DFT results

| Formula | Space group | Functional | Result |
|---|---|---|---|
| CuNiTe2 | P-4m2 | r2SCAN+rVV10 | formation energy -0.1 eV per atom |
| Sc₃NaRb₂F₁₂ | R3̄m | r2SCAN shifted to the HSE06 gap | refractive index at long wavelengths 1.41; electronic permittivity 1.98; refractive index at 589 nm 1.41; birefringence at long wavelengths 0.039; birefringence at 589 nm 0.041; Abbe number 77 |